First-principles data

Calculations on tetragonal RuCo$_{2}$Al$_{3}$ (P4/mmm) with r²SCAN yield a lattice constant a of 2.887 Å, a lattice constant c of 8.638 Å, a density of 6.917 g/cm³ and a mean distance to the nearest neighbour of 2.487 Å.

Calculations on trigonal InGa$_{2}$Al$_{3}$Sb$_{6}$ (P3m1) (at 4 gigapascals) with HSE06 yield a lattice constant a of 4.302 Å, a lattice constant c of 21.13 Å, a density of 5.225 g/cm³, a mean distance to the nearest neighbour of 2.621 Å, a shortest distance from Al to its first shell of neighbours of 2.604 Å and a longest distance from Al to its first shell of neighbours of 2.626 Å.